First-principles data

When VCoSi (Pnma) (+3.38% shear strain between [001] and [010]) is calculated with r²SCAN+rVV10, the density of states within about 0.4 eV of the Fermi level is 0.619 states/eV per atom.

We ran PBE on a 2D sheet of NiO (fixed SnO cell) and found that its density of states within about 0.4 eV of the Fermi level is 0.874 states/eV per atom, its spin polarisation near the Fermi level is -47.57 % and its largest spin moment on one atom is 0.914 μB.

We ran PBE on MoN3Nb2 (C2/m) and found that its density of states within about 0.4 eV of the Fermi level is 0.410 states/eV per atom.

When TaNbCo3Ga (P-6m2) (-2.4% uniaxial strain along [0001]) is calculated with r²SCAN, the density of states within about 0.4 eV of the Fermi level is 1.145 states/eV per atom.

We ran PBEsol on Hf2NbTiO8 (P-42m) (+0.75% biaxial strain in the (001) plane) (remark: doubtful) and found that its density of states within about 0.4 eV of the Fermi level is 0.374 states/eV per atom.

When Ag6Al8CuPt (Pmmm) is calculated with PBE, the density of states within about 0.4 eV of the Fermi level is 0.335 states/eV per atom.

We ran PBEsol on CuMo9Ti2 (C2/m) and found that its density of states within about 0.4 eV of the Fermi level is 0.736 states/eV per atom.

When MoReS8W2 (P-6m2) (under +3% shear between [1-100] and [0001]) is calculated with PBE+D3(BJ), the density of states within about 0.4 eV of the Fermi level is 0.255 states/eV per atom, the energy relative to the unstrained cell is 1.121 meV/atom and the shear stress is 0.666 GPa.

When CeNO4 (Cmcm) (+3% strain along the [100] axis, no transverse cell relaxation) is calculated with PBE (remark: doubtful), the density of states within about 0.4 eV of the Fermi level is 0.776 states/eV per atom and the spin polarisation near the Fermi level is 83.70 %.

When ordered ReW0.5Mo0.5O6 (P4mm) is calculated with r²SCAN, the density of states within about 0.4 eV of the Fermi level is 0.159 states/eV per atom.

We ran LAK on Ir3NiSi8 (R-3m) and found that its density of states within about 0.4 eV of the Fermi level is 0.249 states/eV per atom.

We ran SCAN on W3Mo (P2/m) and found that its density of states within about 0.4 eV of the Fermi level is 0.477 states/eV per atom.

We ran PBE on Co2O3Sr (Cmmm) (AFM stacking of FM (001) layers) and found that its density of states within about 0.4 eV of the Fermi level is 0.809 states/eV per atom and its energy relative to the ferromagnetic start is 8.62 meV per Co atom.

We ran PBE on CoNiSi4 (I41/amd) (+0.8% uniaxial strain along [110]) and found that its density of states within about 0.4 eV of the Fermi level is 0.203 states/eV per atom, its energy relative to the unstrained cell is 0.548 meV/atom and its uniaxial stress, positive in tension is 1.748 GPa.

When C4Ta3Zr (C2/m) is calculated with PBEsol, the density of states within about 0.4 eV of the Fermi level is 0.289 states/eV per atom.

We ran PBEsol on CoGa5In5La2 (I-4m2) ((100) biaxial strain, ε = +0.5%) and found that its density of states within about 0.4 eV of the Fermi level is 0.395 states/eV per atom.

We ran PBE+D4 on As8Te9 (R-3m) and found that its density of states within about 0.4 eV of the Fermi level is 0.183 states/eV per atom.

When MoReS8Sn2 (P3m1) is calculated with LDA, the density of states within about 0.4 eV of the Fermi level is 0.247 states/eV per atom.

We ran PBE on Ti6CN5 (C2/m) (+3% biaxial strain in the (001) plane, other dimensions held) and found that its density of states within about 0.4 eV of the Fermi level is 0.427 states/eV per atom, its energy relative to the unstrained cell is 33.18 meV/atom and its mean in-plane stress, positive in tension is 17.11 GPa.

We ran r²SCAN on CdSiTi2 (Imma) and found that its density of states within about 0.4 eV of the Fermi level is 0.765 states/eV per atom and its energy relative to the Pmmm order is 3.206 meV/atom.

When Ga5In5La2Ni (I-4m2) (biaxially strained by +1.6% in the (001) plane, cell otherwise fixed) is calculated with PBE, the density of states within about 0.4 eV of the Fermi level is 0.398 states/eV per atom, the energy relative to the unstrained cell is 4.418 meV/atom and the mean in-plane stress, positive in tension is 1.752 GPa.

When O5Ti3 (C2/m) ((100) biaxial strain, ε = -1%) is calculated with r²SCAN (remark: doubtful), the density of states within about 0.4 eV of the Fermi level is 0.374 states/eV per atom.

When stannite-type CoCu2S4Si (at p = 10 GPa) is calculated with LDA, the density of states within about 0.4 eV of the Fermi level is 0.476 states/eV per atom and the largest spin moment on one atom is 1.617 μB.

When AlCMnV (P-6m2) is calculated with r²SCAN, the density of states within about 0.4 eV of the Fermi level is 0.452 states/eV per atom, the spin polarisation near the Fermi level is -12.08 % and the largest spin moment on one atom is 2.559 μB.